Calculated properties

[DFT-HSE06] Bi3Sr (Pm-3m, #221), r2SCAN structure (remark: without dispersion, so weakly bound layers or chains may lie too far apart): v_F (Fermi-surface average) = 12.3 ×10⁵ m/s
[r2SCAN + spin-orbit coupling] δ-Al3Pd2 (P-3m1, #164), r2SCAN structure: v_F (Fermi-surface average) = 10.3 ×10⁵ m/s